DFT (PBEsol) run on ordered Mg0.125Cd0.125Zn0.75O in Cm, no. 8, fluorine substitutional on oxygen (site 2 of 6), 1 in 16 finished: ΔE_sub = -0.09 eV
SevenNet-l3i5 (machine-learned potential) run on Ta2NbGe6 in C222, W substituting for Ta, 1 in 8 finished: ΔE_sub = 1.15 eV
DFT (PBEsol) run on Be3ZnO3Se in Pm, no. 6, indium substitutional on zinc, 1 in 4 finished: ΔE_sub = 1.40 eV
DFT (PBEsol) run on Be4NiSi in F-43m, no. 216, germanium substitutional on silicon, 1 in 8 finished: ΔE_sub = 0.58 eV
DFT-LDA run on Au5Sb in R32, no. 155, tin substitutional on antimony, 1 in 4 (remark: doubtful: it includes the strain energy of another functional's geometry) finished: ΔE_sub = -0.68 eV
DFT-LDA run on HfZrS4 in C2/m, Nb substituting for Hf, 1 in 6 (remark: doubtful: it includes the strain energy of another functional's geometry) finished: ΔE_sub = 1.94 eV
SevenNet-0 (machine-learned potential) run on trigonal Te in P3121, no. 152, substitutional phosphorus impurity, 1 in 27 (remark: doubtful: it includes the strain energy of another functional's geometry) finished: ΔE_sub = 0.70 eV
DFT (PBEsol) run on CaCoAuAl9 in P-6m2, no. 187, gallium substitutional on aluminum (10-fold site), 1 in 18 finished: ΔE_sub = 0.10 eV
DFT (PBEsol) run on Au2O3 in Fdd2, no. 43, chlorine substitutional on oxygen (2-fold site), 1 in 18 (remark: doubtful) finished: ΔE_sub = 0.93 eV
DFT (PBEsol) run on tetragonal SrTiO3, scandium substitutional on titanium, 1 in 8 finished: ΔE_sub = 1.77 eV
DFT-LDA run on Zn2HfO4 in I41/amd, P substituting for O, 1 in 16 (remark: doubtful: it includes the strain energy of another functional's geometry) finished: ΔE_sub = 6.38 eV
DFT-LDA run on ordered In0.5GaAl0.5O3 in R3, no. 146, cadmium substitutional on aluminum, 1 in 4 (remark: doubtful: it includes the strain energy of another functional's geometry) finished: ΔE_sub = 7.43 eV
DFT-LDA run on Mo4SSeTe6 in Pm, Bi substituting for Mo (site 1 of 4), 1 in 8 (remark: doubtful: it includes the strain energy of another functional's geometry) finished: ΔE_sub = 3.24 eV
rVV10 run on ordered GeS0.5Se0.5 in Pmn21, no. 31, iodine substitutional on sulfur, 1 in 8 finished: ΔE_sub = 0.87 eV
r2SCAN meta-GGA run on ordered Mg0.25Zn0.75O in Pm-3m, no. 221, nitrogen substitutional on oxygen (next to 2 Mg and 4 Zn), 1 in 16 finished: ΔE_sub = 5.05 eV
DFT (PBE) run on cubic Laves phase CaPt2, copper substitutional on platinum, 1 in 16 finished: ΔE_sub = 0.87 eV
SevenNet-l3i5 (machine-learned potential) run on Ge2TiSnO6 in R3m, no. 160, hafnium substitutional on titanium, 1 in 4 finished: ΔE_sub = -1.62 eV
PBE+D3(BJ) run on Hf2SnTe6 in P-3m1, Bi substituting for Sn, 1 in 4 finished: ΔE_sub = 0.33 eV
PBE+D3(BJ) run on CdTe in P3m1, no. 156, arsenic substitutional on tellurium, 1 in 18 (remark: doubtful: it includes the strain energy of another functional's geometry) finished: ΔE_sub = 1.62 eV
DFT-LDA run on Zr2CS MAX phase in P63/mmc, Cl substituting for S, 1 in 8 (remark: doubtful: it includes the strain energy of another functional's geometry) finished: ΔE_sub = 1.07 eV
MACE-MPA-0+D3(BJ) (machine-learned potential) run on ordered AlAs0.5P0.5 in P3m1, no. 156, indium substitutional on aluminum (site 5 of 6), 1 in 18 finished: ΔE_sub = 0.77 eV
r2SCAN meta-GGA run on fluorite-type PtAl2 in Fm-3m, no. 225, germanium substitutional on aluminum, 1 in 16 (remark: doubtful: it includes the strain energy of another functional's geometry) finished: ΔE_sub = 0.82 eV
DFT (PBEsol) run on ordered LiTa0.5Nb0.5O3 in R3, no. 146, lead substitutional on lithium (site 1 of 2), 1 in 8 finished: ΔE_sub = 4.29 eV
TPSS run on Mg2HgS2Se in P3m1, no. 156, bismuth substitutional on selenium, 1 in 4 (remark: doubtful: it includes the strain energy of another functional's geometry) finished: ΔE_sub = 1.91 eV
r2SCAN meta-GGA run on Sn2CGe in Pmn21, no. 31, boron substitutional on carbon, 1 in 8 (remark: doubtful: it includes the strain energy of another functional's geometry) finished: ΔE_sub = -1.10 eV
MACE-MPA-0 (machine-learned potential) run on TaNbCN in P3m1, no. 156, boron substitutional on carbon, 1 in 9 finished: ΔE_sub = 0.11 eV
DFT (PBE) run on ordered Hf0.5Zr0.5O2 in I-4m2, no. 119, scandium substitutional on hafnium, 1 in 5 (remark: doubtful: it includes the strain energy of another functional's geometry) finished: ΔE_sub = 2.85 eV
DFT-LDA run on GaAl4P4As in Cm, S substituting for P (site 2 of 4), 1 in 12 (remark: doubtful: it includes the strain energy of another functional's geometry) finished: ΔE_sub = 0.03 eV
r2SCAN meta-GGA run on chalcopyrite Ga0.5Al0.5P, silicon substitutional on aluminum, 1 in 8 (remark: doubtful: it includes the strain energy of another functional's geometry) finished: ΔE_sub = 2.02 eV
r2SCAN meta-GGA run on Al2O3 in R3m, no. 160, gallium substitutional on aluminum (5-fold site), 1 in 14 finished: ΔE_sub = 3.53 eV
r2SCAN+D3(BJ) run on ordered GaSe0.5S0.5 in R3m, no. 160, arsenic substitutional on sulfur (site 1 of 2), 1 in 8 finished: ΔE_sub = 1.89 eV
r2SCAN meta-GGA run on Li2NbBiO6 in R3, no. 146, lead substitutional on lithium (site 1 of 2), 1 in 14 finished: ΔE_sub = 1.38 eV